## O at the Σ5 (001) twist grain boundary in fcc Al, interstitial, 2.51 solute atoms per nm²
DFT-r2SCAN results
remark: the solute changed the boundary's structure
d_min(O-Al): 1.87 Å
solute-induced expansion normal to the boundary (relative to the clean boundary): 0.07 Å